According to optB88-vdW//r2SCAN+rVV10, the reaction MoO2Cl2 → MoOCl2* + O* at a full inhibitor layer of 1-hexyne (bound by BuCCH → C6H9* + ½ H2; 5.9 per nm²), less one molecule per cell, on clean Mo(110) surface (1.54 nm² cell) (remark: not checked against measurements; other bonds change too) has a reaction energy (from the separated reactants to the adsorbed products) of -3.21 eV.
At the r2SCAN+rVV10//rev-vdW-DF2 level, cyclo[C(CH3)(O)CHCHCHCH]_ad → CH3C(O)CHCHCHCH_ad on the (0001) surface of Ru (remark: not checked against measurements) shows a reaction energy (each species adsorbed separately) of -0.69 eV.